detachment of the hexafluoroacetylacetonato ligand from Ir(hfac)(CO)2 to form Ir(CO)2 on Ir(211) (reactant and both products adsorbed), hfac: hexafluoroacetylacetonate by rev-vdW-DF2 (remark: this method puts whole depositions too far uphill) -> reaction energy E_rxn, non-interacting separate adsorbates -0.79 eV
amorphous In2O3 (a-In2O3), O atom (bonded to 3 In at 2.07 to 2.13 Å) (the lower in coupling of 2 such), non-defective cell, melt-quench realization 2 by r²SCAN with semicore states (remark: such values missed their lab check; a learned potential made the glass) -> ¹⁷O quadrupole coupling constant (C_Q) 4.72 MHz
low quartz (SiO2), arsenic on the silicon site paired with boron on the silicon site, charge -1, spin 1/2, about C1 symmetry, nucleus: Si with 4 O at 1.60 to 1.63 Å, 3.19 Å from the atom with the most spin by r²SCAN on HSE06 geometries (remark: this charge is never the stable one) -> ∫(ρ↑ − ρ↓) dV over the atom's Voronoi cell 0.007 electrons
anatase TiO2 with 5 Sn for Ti in 8 formula units, one quasi-random cell, stress-free, space group P2 by r²SCAN+rVV10 (remark: not checked against measurements) -> shortest unit-cell edge 3.895 angstrom, intermediate lattice parameter 3.895 angstrom, length of the longest unit-cell vector 10.099 angstrom, cell volume per formula unit 38.30 Å^3, Δr_max from ideal atomic positions 0.13 angstrom
the gas-phase dissociation C2F6⁺ → C2F5 + F⁺, parent molecule: hexafluoroethane by ωB97M-V//ωB97X-D3(BJ) (remark: not checked against measurements) -> energy of dissociation at 0 K 10.45 eV
molybdenum silicide (Mo5Si3) (I4/mcm, tetragonal), silicon self-interstitial by r²SCAN (remark: not checked against measurements) -> ΔVm for basal-plane hops 4.1 Å^3, harmonic TST attempt frequency (Vineyard) for basal-plane hops 5.4 THz, modulus of the saddle-point imaginary phonon frequency for migration perpendicular to the c axis 1.4 THz
gaseous RuMeF⁻, quartet, anion of: fluoro(methyl)ruthenium by ωB97X-D3(BJ) (remark: a structure keeps a stray imaginary mode) -> distance between the ruthenium and carbon atoms 2.121 angstrom, distance between the ruthenium and fluorine atoms 1.995 angstrom, angle C-Ru-F 178 °
CH3C(C)CCCH3* dissociation to 2 CH3CC* on Ru(10-11) by rev-vdW-DF2 -> C···C distance in the TS, breaking bond 2.07 angstrom, imaginary frequency of the transition state (magnitude, rigid slab) 159 cm-1, total net Bader charge of the adsorbed species in the TS geometry -1.12 e, ZPVE correction to the forward barrier height -0.07 eV
amorphous In-Ga-Zn-O (In:Ga:Zn = 3:1:1), O atom (bonded to 2 In and 1 Ga; 3.79 Å from the defect) at interstitial H (charge +1; as a hydroxyl; nearest metals In at 2.5 Å, In at 2.8 Å, In at 2.9 Å, In at 3.1 Å and In at 3.1 Å) by r²SCAN (remark: not checked against measurements; a learned potential made the glass; without the cell's charged background, about 0.2 eV higher per unit of positive charge; with the core hole its sign may differ) -> O 1s binding energy shift in the initial-state approximation, relative to the O mean in the pristine film 0.53 eV, initial-state O 1s core-level binding energy shift relative to the same atom in the defect-free structure 0.29 eV
BH3 adsorbed on bare RuAl(110), coverage 1.00 per nm², intact by r²SCAN+rVV10 (remark: partly dissociated, with a bond stretched by over 18%) -> min. d(B–Al), adsorbate B to surface Al 2.42 angstrom, min. d(B–Ru), adsorbate B to surface Ru 2.15 angstrom, min. d(H–Ru), adsorbate H to surface Ru 1.70 angstrom, largest change in B-H bond length on adsorption 0.227 angstrom
fourth transition state in the aqueous cleavage of the Si-N bond of Si(NH2)2F-NHSiH3 (a cluster model of silicon nitride) by HF, 4 further explicit waters, etchant at 1 mol/L, associative path; at this point: H transfer by ωB97M-V/SMD//B3LYP-D4 -> Wiberg bond index of the Si–N bond to the leaving group 0.51, central Si atomic charge (IAO) 1.85 e, charge of the departing N atom in the intrinsic atomic orbital basis -1.03 e
amorphous Ga-Zn oxide (Ga:Zn = 1:1), O atom (bonded to 3 Ga; 2.38 Å from the defect) (the lower in coupling of 2 such) at interstitial H (charge -1; as a hydroxyl; nearest metals Ga at 2.4 Å, Zn at 2.4 Å, Ga at 2.7 Å, Ga at 2.8 Å and Ga at 2.8 Å) by HSE06 on r²SCAN geometries (remark: such values missed their lab check; a learned potential made the glass; metals trap two of the electrons, and in HSE06 such forms are almost never as stable as charge +1; includes a lasting rearrangement of the glass) -> ¹⁷O quadrupole coupling constant (C_Q) 4.84 MHz
amorphous indium-gallium oxide (3:1 In:Ga), O atom (bonded to 2 In and 1 Ga at 1.86 to 2.17 Å), non-defective cell, melt-quench realization 4 by r²SCAN (remark: such values missed their lab check; a learned potential made the glass) -> ¹⁷O quadrupole coupling constant (C_Q) 5.62 MHz, EFG tensor asymmetry 0.48
reaction RhCp(CO)2* → RhCp(CO)* + CO* on Rh(211) by r²SCAN+rVV10//rev-vdW-DF2 (remark: the same calculation in rev-vdW-DF2 missed its lab check; a lower path, on which other bonds change too, may exist; the barrier may be far too high, as the path may not begin at the reactant's lowest pose; it probably has a faster way to split; the slab's lower magnetic state isn't used) -> saddle-point energy with respect to the gaseous reactant -4.67 eV
gaseous Sn(hmds), name: (bis(trimethylsilyl)amido)tin by binary-encounter-Bethe (BEB) theory on Hartree-Fock orbitals with an ωB97M-V threshold (remark: not checked against measurements) -> electron-impact total ionization cross section (TICS) at 8 eV 0.727 Å², electron-impact total ionization cross section (TICS) at 10 eV 1.40 Å², electron-impact total ionization cross section (TICS) at 12 eV 2.50 Å², electron-impact total ionization cross section (TICS) at 15 eV 5.25 Å², electron-impact total ionization cross section (TICS) at 20 eV 12.3 Å², electron-impact total ionization cross section (TICS) at 30 eV 21.7 Å²
bare TiN(100) versus amorphous Al2O3 with 7.2 OH per nm², initial uptake of bis(tert-butylimido)bis(dimethylamido)molybdenum with no inhibitor, precursor at 10 Pa by transition-state theory on optB88-vdW//r²SCAN+rVV10 (no better than guessing on published processes) (remark: r2SCAN+rVV10 missed its lab check on sticking probabilities; first steps on ideal surfaces, not a film's selectivity; one patch of a glass that a learned potential made; the slab has a lower form; this approach missed its lab check on selectivity; uptake on TiN(100) may be too high) -> lg of the uptake rate on TiN(100) relative to that on Al2O3, at 150 °C 0.0, lg of the uptake rate on TiN(100) relative to that on Al2O3, at 250 °C 0.0, lg of the uptake rate on TiN(100) relative to that on Al2O3, at 350 °C 0.2
3C-SiC (F-43m, cubic), beryllium on the carbon site by DD-RSH-CAM (remark: a charge may not be stable) -> emission linewidth at 300 K for hole capture by the 0 charge state 0.45 eV
amorphous Al2O3 film on amorphous InGa3Zn2O8, O atom (bonded to 1 H at 0.98 Å, 1 Ga at 1.99 Å, 1 Zn at 2.17 Å and 1 In at 2.44 Å; bonded to the added H; 4.0 Å into the amorphous InGa3Zn2O8 from the interface) at Hf on Ga's site with added H (charge +2; 2.5 Å into the amorphous InGa3Zn2O8 from the interface) in a stack by PBEsol ΔSCF on HSE06 geometries (remark: atoms' shifts narrowly missed their lab check; one small model of the interface; includes a wider rearrangement of the stack) -> O 1s CLS vs. mean BE inside defect-free a-InGa3Zn2O8 1.60 eV, O 1s core-level shift in the initial-state approximation, relative to the average for atoms inside the amorphous InGa3Zn2O8 in the absence of the defect 1.17 eV, final-state relaxation component of the oxygen 1s photoemission shift from the average line inside the amorphous InGa3Zn2O8 before the defect is introduced 0.43 eV
H interstitial near the m-HfO2(001)/a-SiO2 interface, 1.6 Å from interface 1 in a-SiO2, bonded to 1 O for q = +1 and to 1 Si for q = -1 by HSE (remark: one site in one model; a metastable level; includes a wider rearrangement of the stack; the H stays a proton, with its electrons on the stack's own atoms; this method missed its lab check) -> E(+1/0) − Ev, m-HfO2 5.48 eV, thermodynamic transition level (+1/0) below the monoclinic HfO2 CBM 0.20 eV, Fermi level above the amorphous SiO2 VBM at which charge states +1 and 0 have equal formation energy 6.03 eV, thermodynamic transition level (+1/0), energy below the conduction band minimum of amorphous SiO2 1.45 eV, E(0/-1) − Ev, m-HfO2 3.17 eV, thermodynamic transition level (0/-1) below the monoclinic HfO2 CBM 2.51 eV
a-Ga-Zn-O (Ga:Zn = 1:2) containing an H_i defect, 156-atom cell, configuration 7, Fermi energy at the conduction band edge, ½H2 reference by r²SCAN (remark: a learned potential made the glass; not checked against measurements) -> formation energy at the most stable site in charge state +1 -1.12 eV, ΔEf(q = -1) at the lowest-energy site, with q = -1 limited to the hydride 0.24 eV
non-crystalline TiO2, one He atom, lowest-energy site in one cell, centered 2.49 Å from the nearest atom of the pristine glass, shortest contact He–O 2.52 Å by PBE0-D3(BJ) on r²SCAN+rVV10 geometries (remark: not checked against measurements; a learned potential made the glass) -> insertion energy (from the gas phase, negative when bound) 0.10 eV
gaseous GaMe2Ph⁺, doublet, cation of: dimethyl(phenyl)gallium by ωB97X-D3(BJ) -> q_Hirshfeld(Ga) 0.62 e, lowest Hirshfeld charge on a single methyl ligand -0.04 e, highest Hirshfeld charge on any one methyl ligand -0.03 e, Hirshfeld charge on the phenyl ligand 0.45 e, Hirshfeld spin on Ga 0.08, minimum Hirshfeld spin population of an individual coordinated methyl group 0.00
H-passivated Ge(100)-2×1 with each dimer atom bonded to one H, PH3 adsorbed, surface cell area 1.28 nm² by transition-state theory on optB88-vdW//r²SCAN+rVV10 (remark: not checked against measurements) -> log10 of the molecular desorption rate constant in s⁻¹ at 150 °C 12.3, log10 of the molecular desorption rate constant in s⁻¹ at 250 °C 12.7, log10 of the molecular desorption rate constant in s⁻¹ at 350 °C 12.9, log10 of the molecular desorption rate constant in s⁻¹ at 450 °C 13.1
Li and Si co-doped wurtzite GaN (2.08% and 4.17% of cation sites, respectively), cell and ions relaxed to zero stress, single Ga45Si2LiN48 SQS cell by LDA (remark: not checked against measurements) -> static dielectric tensor component ε11 = ε22 at constant strain (3 ∥ c) 9.78, κ33 (static, fixed strain) 10.81